Calculated properties

At the r2SCAN+rVV10 level, KHgSbS3 (P21/c) shows a density of 4.68 g/cm³, an energy above competing phases of 43 meV/atom and a cohesive energy of 2.90 eV/atom.

According to DFT-PBE, the (10-12) surface plane of BaAu2 (P6/mmm) has a work function of 3.07 eV.

At the DFT-r2SCAN level, the (102) surface plane of SrPd2As2 (P4/mmm) shows a surface energy of 0.70 J/m².

According to our DFT code (PBEsol), TiN: the TiN(001) surface with 1 N, 1 Si and 1 Ti added, structure e8bf46 has an energy from the start of 0.49 eV.

According to DFT-r2SCAN, GdPtGe (Pnma) has an energy of formation of -1.17 eV per atom.

At the Quantum ESPRESSO (ultrasoft) level, the Cu/Co1/Ni3/Co1/Rh1/Zn1 stack under +2% strain shows a work function of 4.58 eV.

At the DFT-r2SCAN level, θ-CuAl2 (I4/mcm) shows a net moment of 0.00 μB per atom.

At the PBE-D3(BJ) level, the CFI polymorph of SiO2 under 1 bar at 380 K shows an energy above the quartz form of 9.08 kJ/mol per T.